Simulation summary

| Formula | System | Functional | Remark | Result |
|---|---|---|---|---|
| a free-standing (101) film of 8 cation layers cut from polar orthorhombic (Pca21) ZrO2 | polar axis c, bare | HSE06 on r²SCAN+rVV10 geometries | not checked against measurements; it may have no barrier to the lower form; only metastable; the k-mesh can miss a band edge | ionization potential of the positively poled surface 5.50 eV; ionization energy of the negative polar surface 7.33 eV; electron affinity E_vac − EC on the side with positive bound polarization charge 1.89 eV; Eea (negatively polarised face) 3.73 eV; calculated bandgap (counting any surface states) 3.6 eV |
| polar o-phase (Pca21) Hf0.5Zr0.5O2 (011) film with 8 layers of metal ions and vacuum on both sides | c-axis polarization, plane-by-plane Hf/Zr alternation, 1 extra F⁻ on the + surface and as many F in place of O on the − surface per 37 Å² cell | HSE06 on r²SCAN+rVV10 geometries | not checked against measurements; the k-mesh can miss a band edge | ionization potential of the positively poled surface 9.05 eV; ionization energy of the negative polar surface 6.85 eV; electron affinity E_vac − EC on the side with positive bound polarization charge 3.94 eV; Eea (negatively polarised face) 1.73 eV; calculated bandgap (counting any surface states) 5.1 eV |
| polar o-phase (Pca21) HfO2 (100) film with 6 layers of metal ions and vacuum on both sides | bulk P along [001], HCl surface density of 1 per 25 Å² on each of the two faces | HSE06 on r²SCAN+rVV10 geometries | this method missed its lab check; sensitive to the arrangement of H; the k-mesh can miss a band edge | ionization energy from the bulk VBM averaged over both surfaces 9.25 eV |